gas-phase dissociation TiMeCl⁺ → TiCl + CH3⁺ / ωB97M-V//ωB97X-D3(BJ) (remark: not checked against measurements) / ΔE of dissociation at 0 K: 5.13 eV
reaction SiCl3(OSiH3)⁺(g) → SiCl2(OSiH3)⁺(g) + Cl(g) / ωB97M-V//ωB97X-D3(BJ) (remark: not checked against measurements) / ΔE of dissociation at 0 K: 1.41 eV
dissociation of AlOCl2⁻ into AlOCl⁻ and Cl in the gas phase / ωB97M-V//ωB97X-D3(BJ) (remark: not checked against measurements) / ΔE of dissociation at 0 K: 5.25 eV
gas-phase fragmentation of TiCl4⁺ to Cl⁺ and neutral TiCl3 / ωB97M-V//ωB97X-D3(BJ) (remark: not checked against measurements) / ΔE of dissociation at 0 K: 5.28 eV
the gas-phase dissociation GaClI⁻ → GaI⁻ + Cl / ωB97M-V//ωB97X-D3(BJ) (remark: not checked against measurements) / ΔE of dissociation at 0 K: 4.85 eV
the gas-phase dissociation TiCl(NH3)⁺ → Ti(NH3)⁺ + Cl / ωB97M-V//ωB97X-D3(BJ) (remark: not checked against measurements) / ΔE of dissociation at 0 K: 4.28 eV
the gas-phase dissociation CH2FCH=CH2⁻ (in loosely held pieces) → CH2FCCH2 + H⁻, parent molecule: 3-fluoropropene / ωB97M-V//ωB97X-D3(BJ) (remark: not checked against measurements; the ion is at best metastable) / ΔE of dissociation at 0 K: 3.64 eV
gas-phase fragmentation of SiHFClI⁺ to H⁺ and neutral SiFClI / ωB97M-V//ωB97X-D3(BJ) (remark: not checked against measurements) / ΔE of dissociation at 0 K: 7.53 eV
gas-phase dissociation Rh(MeCp)2⁻ → Rh(MeCp)⁻ + MeCp / ωB97M-V//ωB97X-D3(BJ) (remark: not checked against measurements; a ground state's spin is unsure) / ΔE of dissociation at 0 K: 3.43 eV
dissociation of WCl3Br2⁻ into WCl2Br2⁻ and Cl in the gas phase / ωB97M-V//ωB97X-D3(BJ) (remark: not checked against measurements; far from the other functionals) / ΔE of dissociation at 0 K: 3.91 eV
gas-phase dissociation SiH2(C2H4)⁻ (rearranged) → SiH(C2H4) + H⁻ / ωB97M-V//ωB97X-D3(BJ) (remark: not checked against measurements; the ion is at best metastable) / ΔE of dissociation at 0 K: 2.64 eV
reaction ZrS2⁺(g) → ZrS⁺(g) + S(g) / ωB97M-V//ωB97X-D3(BJ) (remark: not checked against measurements) / ΔE of dissociation at 0 K: 3.74 eV
the gas-phase dissociation Al(SH)3⁻ → Al(SH)2⁻ + SH / ωB97M-V//ωB97X-D3(BJ) (remark: not checked against measurements) / ΔE of dissociation at 0 K: 2.66 eV
the gas-phase dissociation BiI3⁺ (rearranged) → BiI2⁺ + I / ωB97M-V//ωB97X-D3(BJ) (remark: not checked against measurements) / ΔE of dissociation at 0 K: 0.78 eV
gas-phase dissociation TiCp(OH)2⁺ → TiCp(OH)⁺ + OH / ωB97M-V//ωB97X-D3(BJ) (remark: not checked against measurements) / ΔE of dissociation at 0 K: 4.03 eV
dissociation of NbOBr⁻ into NbBr⁻ and O in the gas phase / ωB97M-V//ωB97X-D3(BJ) (remark: not checked against measurements; a ground state's spin is unsure) / ΔE of dissociation at 0 K: 7.99 eV
gas-phase dissociation Te(iPr)F⁺ → TeF + iPr⁺ / ωB97M-V//ωB97X-D3(BJ) (remark: not checked against measurements) / ΔE of dissociation at 0 K: 1.17 eV
gas-phase reaction IrH(PF3)4⁻ → Ir(PF3)4 + H⁻ / ωB97M-V//ωB97X-D3(BJ) (remark: not checked against measurements) / ΔE of dissociation at 0 K: 3.67 eV
the gas-phase dissociation CoBr⁻ → Co⁻ + Br / ωB97M-V//ωB97X-D3(BJ) (remark: not checked against measurements; the double hybrid and the other functionals disagree; a ground state's spin is unsure) / ΔE of dissociation at 0 K: 3.94 eV
gas-phase dissociation ZrF4(thf)⁻ → ZrF3(thf)⁻ + F, thf: tetrahydrofuran / ωB97M-V//ωB97X-D3(BJ) (remark: not checked against measurements; the ion is at best metastable; a dipole-bound anion wouldn't show in this basis) / ΔE of dissociation at 0 K: 6.25 eV
gas-phase dissociation SiCl2(OtBu)⁻ → SiCl2 + OtBu⁻ / ωB97M-V//ωB97X-D3(BJ) (remark: not checked against measurements) / ΔE of dissociation at 0 K: 3.74 eV
reaction LuCl3⁺(g) → LuCl2⁺(g) + Cl(g) / ωB97M-V//ωB97X-D3(BJ) (remark: not checked against measurements) / ΔE of dissociation at 0 K: 1.41 eV
the gas-phase dissociation Mo(MeCp)(CO)2(NO)⁺ → Mo(CO)2(NO)⁺ + MeCp / ωB97M-V//ωB97X-D3(BJ) (remark: not checked against measurements; the double hybrid and the other functionals disagree) / ΔE of dissociation at 0 K: 4.36 eV
gas-phase dissociation C6HF5⁺ → C6HF4⁺ (SMILES Fc1[c]cc(F)c(F)c1F) + F, parent molecule: pentafluorobenzene / ωB97M-V//ωB97X-D3(BJ) (remark: not checked against measurements) / ΔE of dissociation at 0 K: 5.41 eV